Calculated properties

Ga1 N1, defect pair of Li substituting for Ga and Mg substituting for Ga, charge -1, C1 but nearly Cs symmetry, local vibrational mode: the 3rd highest of 5, mostly of atoms other than the defect's Li, in a phonon gap
functional: r2SCAN meta-GGA
normalized kinetic energy distribution (KED) weight in the mode for a neighboring N atom 2.17 Å away from the defect's Li: 0.50
fraction of the mode's kinetic energy on a nearby Mg atom: 0.24
fraction of the mode's kinetic energy localized on the defect's Li atom: 0.06
normalized kinetic energy distribution (KED) weight in the mode for a neighboring N atom 1.95 Å away from the defect's Li: 0.03